DFT results

At the HSE level, the (001) surface of CoGa2 (Cmcm) (22.4 Å film) (remark: doubtful: it includes the strain energy of another functional's geometry) shows a γ_surf of 1.45 J m⁻².

At the PET-OMat-S (machine-learned potential) level, the (001) surface of Ni4Al (I4/m) (3.5 Å film) shows a γ_surf of 2.21 J m⁻².

According to LDA, the (110) facet of In2Ir (Fm-3m) (film thickness 8.9 Å) (remark: doubtful: it includes the strain energy of another functional's geometry) has a γ_surf of 1.19 J m⁻².

According to HSEsol+SOC, the (001) facet of orthorhombic TlO4Cl (film thickness 7.5 Å) (remark: doubtful: it includes the strain energy of another functional's geometry) has a γ_surf of 0.08 J m⁻².

According to EAM (force field), the (100) facet of NiPdCo2 (I-4m2) (film thickness 3.6 Å) has a γ_surf of 1.89 J m⁻².

At the HSEsol level, the (100) facet of AuPtMg2Ba (I4mm) (film thickness 4.4 Å) (remark: doubtful: it includes the strain energy of another functional's geometry) shows a γ_surf of 0.84 J m⁻².

According to r²SCAN+rVV10, the (10-10) facet of Al3RhSc3Si2 (P-62m) (film thickness 11.4 Å) has a γ_surf of 1.75 J m⁻².

At the r²SCAN level, the (10-10) facet of SnY2C (P6_3/mmc) (film thickness 9.3 Å) shows a γ_surf of 1.37 J m⁻².